Calculated properties

Compound; Symmetry; Functional; Calculated lowest direct bandgap [eV]
LuLiSSe; C2/m, no. 12; HSE; 2.783